DFT results

With LDA (VWN), we obtain for Hf4BP3 in Pm-3m (at 1.5 GPa) a DOS near EF (about ±0.2 eV) of 0.366 states/eV per atom.
Measurements on MgGeO3 (phase not stated) at ambient pressure find a refractive index of 1.759 (at 589 nm, greatest principal value). Calculations on post-perovskite MgGeO3 in Cmcm (at 8 GPa) with HSE06+BSE yield a RI at 589 nm (incl. excitons) of 1.983.
With PBE0, we obtain for NaBeBi in P4/nmm a calculated direct band gap of 1.502 eV.
Calculations on SnSi2O6 in C222 with rev-vdW-DF2 yield an electron effective mass of 0.59 m₀.